Calculations on the etch step (*Ge)(*GeF)2GeF + HF(g) → (*GeF)2GeF2 + *GeH (HF breaking the Ge-Ge back bond) on fluorine-terminated germanium (110) with one Ge-F bond per top-layer atom (cell area 1.36 nm²) with r2SCAN+rVV10 yield a zero-point energy correction to the barrier relative to the adsorbed reactant of -0.05 eV, a zero-point vibrational energy (ZPVE) contribution to the transition state energy relative to isolated reactants of 0.02 eV, a zero-point energy correction to the adsorption energy prior to reaction of 0.07 eV and a ΔZPE of reaction, from isolated reactants to product of 0.00 eV.
Calculations on the etch step (*O)2SiF2 + HF(g) + H2O(g) → (*O)SiF3 + *OH + H2O(g) (HF breaking the Si-O back bond, with H2O as the proton's relay; once the site has reacted with 1 HF) on amorphous SiO₂ with a surface concentration of 1.4 free –OH sites/nm² (central Si with r(Si–F) = 1.58, 1.58 Å and r(Si–O) = 1.59, 1.61 Å before reaction, scissile bond 1.61 Å, A_cell = 1.45 nm²) with r2SCAN+rVV10 (remark: one patch of a glass that a learned potential made; one site of one small amorphous model; the surface is metastable, as it has a lower form) yield a zero-point energy correction to the barrier relative to the adsorbed reactant of -0.03 eV, a zero-point vibrational energy (ZPVE) contribution to the transition state energy relative to isolated reactants of 0.15 eV and a zero-point vibrational energy (ZPVE) correction to the coadsorption energy of the two unreacted molecules of 0.18 eV.